With HSE06 on r²SCAN geometries, we obtain for an In atom (bonded to 5 O; 3.05 Å from the defect) at interstitial H (charge +1; as a hydroxyl; nearest metals In at 2.7 Å, Zn at 2.8 Å, In at 2.8 Å, In at 3.1 Å and In at 3.1 Å) in non-crystalline InGaZnO₄ formed by cooling at 270 kelvin per picosecond (remark: such values missed their lab check, which had only other elements; a learned potential made the glass; includes a lasting rearrangement of the glass) a quadrupole coupling constant C_Q of ¹¹⁵In of -276 MHz.